Simulation summary

Q: What does HSE06 on r2SCAN+rVV10 geometries give for wurtzite ZnO with Na on 8.33% of the cation sites and compensating vacancies on 4.17% of the O sites (stress-free, one quasi-random Zn44Na4O46 cell, uniform polarization reversal through the layered hexagonal structure)?
A: The calculated band gap (at the transition state) is 2.19 eV.

Q: What does TASK on r2SCAN+rVV10 geometries give for a shorted capacitor of polar (Pca21) Hf0.5Zr0.5O2 (001) on Ti-ended TiN(111) and under Nb-ended NbN(111) (8 cation planes thick, ordered alloy, rock-salt TiN and rock-salt NbN strained to fit the film, abrupt single-domain model, polarization counted from cubic fluorite, polarized toward the top interface) (remark: not checked against measurements; an electrode reconstructed)?
A: The out-of-plane electric field in the film (negative if it opposes the polarization) is -4.0 MV/cm.

Q: What does DD-r2SCAN give for a Ni interstitial defect in monoclinic hafnium dioxide (overall spin moment 0 μB when the defect charge is +2, 1 μB when it is +1) (remark: a lower electronic state was found; such barriers missed their lab check, and real ones can be far lower)?
A: The classical capture barrier from the configuration-coordinate curves (electron capture at charge +2) is 0.86 eV and the Marcus capture barrier (electron capture at charge +2) is 0.79 eV.

Task: estimate the LDA result for Sc-doped tetragonal (P42/nmc) HfO2 with Sc on 12.5% of cation sites and compensating vacancies on 3.12% of O sites (Hf28Sc4O62 SQS supercell, one configuration, matched to the polar phase's (001) plane at +2% biaxial strain, own lowest-energy orientation) (remark: the same calculation in r2SCAN+rVV10 missed its lab check; the tetragonal cell is distorted, and is tetragonal only on average).
Answer: energy relative to the polar Pca21 film 16.9 meV per formula unit

Q: What does r2SCAN+rVV10 give for the band of the Si-O stretch of OH bonded to Si (mixed with the bend of OH bonded to Si; motion of the slab's own bonds; 5 modes per cell) at the reacting site before the step O-H* + Hf(MeCp)2Me(OMe) → O-Hf(MeCp)Me(OMe)* + MeCpH on α-cristobalite SiO2(101) with a single-silanol density of 4.9 nm⁻² (lateral cell size 1.6 nm²)?
A: The mean length of the stretching bonds is 1.630 Å, the Cartesian force constant between the bond's two atoms (along the bond) is 26.4 eV/Å² and the share of the named motion in the band is 51 %.

Task: estimate the BEEF-vdW on rescaled rev-vdW-DF2 geometries result for inward hopping of O atoms at the CoSi2(110) surface with Co/Si termination (9.9 O/nm² (8/cell), weakest-bound adatom, surface → subsurface (≤ 2.15 Å deep), most stable site of each, rest on the surface) (remark: not checked against measurements; the saddle leads to a state with a displaced host atom; not the effective barrier, as the route passes a lower minimum that would trap the atom).
Answer: energy of the saddle point relative to the starting site (without zero-point energy) 1.94 eV

Task: estimate the rev-vdW-DF2 result for Ni(iPr-amd)2* → Ni(CH3CH(CH2)NC(CH3)NCH(CH3)CH3)(iPr-amd)* + H* on Al/Ni-terminated NiAl(110) precovered with 1.8 CH3CH(CH2)CH3 per nm² (1.64 nm² cell, iPr-amd: N,N'-diisopropylacetamidinate) (remark: this method missed its lab check on clean surfaces' barriers; any barrier to entering the layer is left out).
Answer: energy of the transition state relative to the gas-phase reactant -0.71 eV

Q: What does harmonic transition-state theory on rev-vdW-DF2 give for the reaction Mo((CH3)3CN)2(N(CH3)2)2* → Mo((CH3)3CN)2(CH3NCH2)(N(CH3)2)* + H* on Mo(110) precovered with 4.6 CN per nm² (1.75 nm² cell) (remark: this method missed its lab check on clean surfaces' barriers; the layer rearranges into a higher form than its reference, and a lower one may exist; the surface itself rearranges)?
A: The log10 of the backward rate constant in s⁻¹ (300 °C, per site at unit coverages) is 3.1.

Task: estimate the PBEsol on HSE06 geometries result for an O vacancy with added H (charge +1; 1.2 Å into the amorphous HfO2 from the interface; nearest its centre are H at 0.0 Å, Hf at 2.0 Å and Hf at 2.2 Å) in a stack of bilayer of a-HfO2 on top of a-SiO2 (remark: atoms' shifts narrowly missed their lab check; one small model of the interface).
Answer: initial-state Hf 4f binding-energy shift caused by the defect (one atom 3.5 Å from the defect's centre) 0.12 eV, initial-state O 1s binding-energy shift caused by the defect (one atom 3.6 Å from the defect's centre) 0.29 eV, initial-state Hf 4f binding-energy shift caused by the defect (one atom 3.9 Å from the defect's centre) 0.19 eV and initial-state O 1s binding-energy shift caused by the defect (one atom 3.9 Å from the defect's centre) 0.15 eV

Q: What does r2SCAN on r2SCAN+rVV10 geometries give for the reaction Ge-S + HCl → Ge-Cl + H-S of one molecule with one Ge-S bond in glassy GeS2 (at a typical Ge–S–Ge linkage of 98°, breaking bond 2.21 Å, target Ge bonded to 4 S, leaving S to 2 Ge) (remark: barely checked against measurements; a learned potential made the glass; probably about 0.2 eV too low, to judge by coupled cluster on molecules; leaves out any barrier to the bond's final parting)?
A: The transition-state energy (relative to the free gas and the empty glass) is 1.39 eV and the activation barrier (from the molecule's lowest state beside the bond) is 0.90 eV.

Task: estimate the r2SCAN+rVV10//rev-vdW-DF2 result for an adlayer of NO on Si/Ti-terminated Ti5Si3(0001) (1.44 nm² cell) (remark: not checked against measurements; run without spin, with rev-vdW-DF2's change with spin added).
Answer: mean adsorption energy per adsorbate (negative if bound) (2.1 per nm²) -4.68 eV, mean adsorption energy per adsorbate (negative if bound) (2.8 per nm²) -4.18 eV and mean adsorption energy per adsorbate (negative if bound) (3.5 per nm²) -3.88 eV

Task: estimate the ωB97M-V/SMD//B3LYP-D4 with no outer waters result for aqueous-phase [Sn(C6H4O2)(OH)3(H2O)]− (octahedral, singlet, ligand bound by 2 phenolic O; ligand, in any protonation state: catecholate).
Answer: intrinsic atomic orbital charge on Sn 1.93 e, intrinsic atomic orbital charge on the catecholate ligand -1.30 e, mean intrinsic atomic orbital charge per hydroxide ligand -0.59 e, intrinsic atomic orbital charge on the water ligand 0.14 e and intrinsic atomic orbital charge on the most positive H 0.431 e